## perovskite LaRhO3(100)/orthorhombic Bi2SiO5(110) heterostructure
r2SCAN+rVV10 with HSE06 band edges results
remark: this method missed its lab check
conduction offset (film less substrate): -0.13 eV

## Sr2AgF6 (#2)
r2SCAN meta-GGA results
electron density of states mass: 16 m_e
effective density of conduction states at 300 K: 1.6e+21 per cm³
distance to the next conduction band of its spin: 3.90 eV
hole mass: 26 m_e
hole density of states mass: 13 m_e
effective density of valence states at 300 K: 1.1e+21 per cm³

## HfTaCo2 (#63)
r2SCAN with spin–orbit coupling results
magnetic anisotropy constant: 0.14 MJ/m³
magnetic anisotropy energy: 0.026 meV per magnetic atom
magnetic anisotropy field: 0.61 T
magnetic hardness parameter: 0.74
bound on the energy product: 62 kJ/m³

## TmOs2Si2 (I4/mmm), 189Os Mössbauer spectrum
r2SCAN meta-GGA results
quadrupole coupling (Os): 12.86 mm/s
field gradient Vzz (Os): 18.1 ×10²¹ V/m²
field gradient's asymmetry (Os): 0.00

## orthorhombic Bi2O2S(021)/hexagonal MgTe(10-10) heterostructure
r2SCAN+rVV10 with HSE06 band edges results
remark: this method missed its lab check
conduction offset (film less substrate): -2.10 eV

## Sr2TaO3N (Cmcm)
r2SCAN shifted to the HSE06 gap results
direct absorption at 589 nm: 4.7 per μm

## BaNi2Rh (#160)
r2SCAN with spin–orbit coupling results
orbital moments (spins along c, Rh): 0.026 μB
orbital moments (spins along a, Rh): 0.057 μB

## HfAu4Zn3 (#123)
r2SCAN meta-GGA results
quadrupole coupling size (Au): 43.9 MHz
highest NQR line (Au): 24.6 MHz

## Ba2AuTe2F2 (P-4m2), 197Au Mössbauer spectrum
r2SCAN+rVV10 results
quadrupole splitting (Au): 0.58 mm/s
field gradient Vzz (Au): 5.49 ×10²¹ V/m²
field gradient's asymmetry (Au): 0.00

## Y3AlO6 (#36), point defect Al_i
r2SCAN with HSE06 band edges results
remark: further charges may be stable
zero phonon line (hole capture at charge +1): 4.03 eV
relaxation energy (hole capture at charge +1): 1.30 eV
mean phonon energy (hole capture at charge +1): 68 meV
lower bound on the Huang Rhys factor (hole capture at charge +1): 19.0
classical barrier to nonradiative capture (hole capture at charge +1): 1.44 eV
emission peak if radiative (hole capture at charge +1): 2.73 eV

## V3MoRh2 (#65)
r2SCAN with spin–orbit coupling results
orbital moments (spins along b, Mo): -0.002 μB
orbital moments (spins along a, Mo): -0.003 μB

## Hf3IrSi3 (#12)
r2SCAN meta-GGA results
field gradient Vzz (Ir): 13.7 ×10²¹ V/m²
field gradient's asymmetry (Ir): 0.72
quadrupole coupling size (Ir): 271 MHz
highest NQR line (Ir): 147 MHz

## R-Nb2O5, point defect Hf_Nb, in the growth that favours it most
r2SCAN with HSE06 band edges results
formation energy with Fermi level at valence band top (charge +3): -0.81 eV
formation energy with Fermi level at valence band top (charge +2): -1.16 eV
formation energy with Fermi level at valence band top (charge 0): 2.12 eV
formation energy with Fermi level at valence band top (charge -1): 3.17 eV

## HgAu2F8 (#124)
r2SCAN meta-GGA results
quadrupole coupling size (Au): 294 MHz
highest NQR line (Au): 147 MHz

## ScFeAl4 (#51)
r2SCAN meta-GGA results
remark: The state that began with all its spins parallel has moments of quite other sizes, and lies 18 meV per spin above this order in r2SCAN, which is far less than in the model. So its spins don't follow the model, and none of these values can be relied on
Curie Weiss temperature: -151 K
slowest magnon speed: 100 km/s

## ZrGeO4 (I41/a), Nb on Zr's site, in the growth that favours it most
r2SCAN with HSE06 band edges results
formation energy with Fermi level in mid gap: 0.06 eV

## ZrMnSi (#62)
r2SCAN with spin–orbit coupling results
orbital moments (spins along c, Zr): -0.007 μB
orbital moments (spins along c, Mn): 0.009 μB
orbital moments (spins along a, Mn): 0.013 μB

## PuH2Br (R-3m)
r2SCAN+rVV10 results
calculated band gap with spin-orbit coupling: 0.55 eV

## Ba12Ag5In (#71)
r2SCAN meta-GGA results
field gradient Vzz (In): 6.43 ×10²¹ V/m²
field gradient's asymmetry (In): 0.34
quadrupole coupling size (In): 120 MHz
highest NQR line (In): 19.8 MHz

## wurtzite InAs, point defect V_As
HSE06 hybrid DFT results
transition level above valence band (+1/0): 0.47 eV
transition level below conduction band (+1/0): 0.00 eV

## Lu4Ir7Ge6 (#229)
r2SCAN meta-GGA results
quadrupole coupling size (Ge): 0.423 MHz
highest NQR line (Ge): 0.071 MHz

## BaGd2PdO5 (#127)
r2SCAN with spin–orbit coupling results
magnetic anisotropy constant: 0.067 MJ/m³
magnetic anisotropy energy: 0.027 meV per magnetic atom

## amorphous antimony-selenium (22 at.% Sb and 78 at.% Se)
a learned potential results
remark: the network and its density may be an artifact of the potential
mean coordination: 2.305

## BaTi5O11 (#14), point defect O_i, in the growth that favours it most
r2SCAN with HSE06 band edges results
remark: further charges may be stable
formation energy with Fermi level at valence band top (charge +3): -1.86 eV
formation energy with Fermi level at valence band top (charge +2): -0.49 eV
formation energy with Fermi level at valence band top (charge +1): 0.90 eV